Simulation summary

With HSE06 on r2SCAN geometries, we obtain for an O atom (bonded to 1 In, 1 Ga and 2 Zn at 1.89 to 2.36 Å) in amorphous mixed oxide of indium, gallium and zinc in the atomic proportions 1:3:6 (defect-free, melt-quenched sample 6) (remark: such values missed their lab check; a learned potential made the glass) an electric quadrupole coupling constant C_Q of the O-17 nucleus of 3.56 MHz.
Calculations on Y₂O₃ (yttria) [Ia3̄] (bixbyite structure, shear on (011) along [100], other stress components relaxed) with DFT-r2SCAN (remark: not checked against measurements; earlier instabilities weren't tested) yield an engineering shear strain γ at the ideal shear strength of 22.8 %.
With LAK on r2SCAN geometries, we obtain for a Ga atom (bonded to 4 O; 3.73 Å from the defect) at an O vacancy (charge +2; the missing O was bonded to 2 In and 1 Ga; nearest metals In at 2.0 Å, Ga at 2.1 Å, In at 2.7 Å, Zn at 3.1 Å and Ga at 3.1 Å) in amorphous mixed oxide of indium, gallium and zinc in the atomic proportions 4:1:1 (remark: such values missed their lab check; a learned potential made the glass) a quadrupole interaction constant C_Q of the ⁷¹Ga nucleus of -16.6 MHz.
Calculations on the vacancy-F pair (V_Ge–F_O) in α-quartz germania (charge 0, spin 1/2, about C1 symmetry, nucleus: O with 2 Ge at 1.74 to 1.75 Å, 2.88 Å from the atom with the most spin) with DFT-HSE06 yield a ¹⁷O Fermi contact term of -9.66 MHz, an electron–nuclear dipolar coupling constant T for ¹⁷O (A∥ = A_iso + 2T) of -2.60 MHz, a CQ(¹⁷O) of -7.57 MHz, a quadrupolar asymmetry parameter ηQ of 0.60, a N↑ − N↓ in the atom's Voronoi cell of 0.014 electrons and a s-orbital spin population in the atom's PAW sphere of 0.001 electrons.
With PBEsol on r2SCAN+rVV10 geometries, we obtain for a free-standing (110) film of 4 cation layers cut from rutile (P42/mnm) SnO2 (2×1 cell, with 1 × (O replaced by 2 Cl) on each face per 43 Å² cell) (remark: not checked against measurements) a surface energy (mean of both faces, relative to the crystal and free HCl and H2O at 0 K) of 0.40 J m⁻², an energy relative to bulk rutile (P42/mnm) and free HCl and H₂O at 0 K of 134.1 meV per cation, a reaction energy ΔEr of the pristine film with HCl, releasing H₂O, per O replaced by 2 Cl (negative if favourable) of -1.976 eV and an abs(E_vac(top face) − E_vac(bottom face)) of 0.00 eV.
Calculations on Ag_3 cluster on the hydroxylated (1̄11) surface of monoclinic HfO₂ with 2.3 nm⁻² terminal OH and 2.3 nm⁻² bridging OH (before reaction with the surface) with r2SCAN+rVV10 (remark: this method missed its lab check) yield a relative energy of the upright or heaped isomer with respect to the flat-lying isomer of 0.33 eV.
With DFT-HSE06, we obtain for a Ca dopant on an In site in Al₃InP₄ [P4̄3m] (atomically ordered alloy) (remark: a lower state may be missing; a charge may not be stable; a further charge may be stable; not checked against measurements) a highest thermodynamically stable charge state of 1 e.
Calculations on a Zn atom (bonded to 5 O; 3.31 Å from the defect) at an O vacancy (charge +2; the missing O was bonded to 1 In, 1 Ga and 1 Zn; nearest metals Ga at 1.8 Å, Zn at 2.1 Å, In at 2.4 Å, Zn at 3.3 Å and In at 3.4 Å) in amorphous mixed oxide of indium, gallium and zinc in the atomic proportions 5:1:3 with DFT-r2SCAN (remark: not checked against measurements; a learned potential made the glass; without the cell's charged background, about 0.2 eV higher per unit of positive charge; with the core hole its sign may differ) yield an initial-state zinc 1s core-electron binding energy minus its mean value in the film without defects of 0.11 eV and a defect-induced initial-state shift in the Zn 1s binding energy of the same atom of 0.15 eV.